Calculated properties

- TeSe₂ (space group C2): r2SCAN and r2SCAN+rVV10 εs 19.8
- magnesium nickel oxide MgNi₂O₃ (space group Immm): r2SCAN+U ΔHf -1.85 eV/atom